Formula & Space group & Case & Method & Remark & net magnetic moment μ [Bohr magnetons per atom] & experiment \\
\hline
Ta$_{2}$Re$_{2}$STe$_{7}$ & P3m1 & - & r²SCAN & - & 0.25 & - \\
Hf$_{4}$Fe$_{3}$Rh & P4/mmm & - & vdW-DF-cx & - & 0.09 & - \\
CaCuFeP$_{2}$ & I$\bar{4}$m2 & - & GGA-PBEsol & not the ground state & 0.32 & - \\
Mn$_{3}$CoNi$_{4}$ & P4/mmm & - & r²SCAN & - & 1.88 & - \\
Ru5Co3PtNi & P4mm & - & GGA-PBEsol & doubtful & 0.26 & - \\
SrMg$_{2}$NiF$_{8}$ & P2/m & up-up-down spin configuration & mTASK & - & 0.06 & - \\
Mg$_{2}$MnN$_{3}$ & P$\bar{1}$ & - & SOGGA11 & - & 0.00 & - \\
MnN$_{2}$O$_{2}$ & P$\bar{3}$m1 & - & r²SCAN+rVV10 & - & 0.60 & - \\
Pu$_{2}$Pd$_{2}$In & P4/mbm & - & GGA-PBEsol & not the ground state & 2.17 & - \\
MnRuRhGe & F$\bar{4}$3m & - & DFT-LDA & - & 1.00 & - \\
Gd$_{2}$B$_{3}$C$_{2}$ & Cmmm & uniaxial strain ε = +0.75% along [001] & r²SCAN-L & - & 2.03 & - \\
Y$_{2}$Co$_{4}$SiGe & Amm2 & ferromagnetic (100) planes stacked antiferromagnetically & HSE & - & 0.00 & - \\
Mn$_{3}$Ga & P6$_{3}$/mmc & at a pressure of 4 GPa & rSCAN & not the ground state & 1.44 & Mn3Ga (tetragonal D0_22, I4/mmm) at ambient pressure: saturation moment per atom = 0.25 μB (approximate value) \\
TmMn$_{2}$Ge$_{2}$ & I4/mmm & under biaxial strain of -1.5% in the (110) plane & GGA-PBEsol & - & 1.05 & - \\
TiMnPdCd & Pmmm & under biaxial strain of -0.75% in the (010) plane & r²SCAN & doubtful & 0.37 & - \\
FeRu$_{4}$In$_{5}$ & P4/mmm & at a pressure of 10 GPa & GGA-PBEsol & - & 0.20 & - \\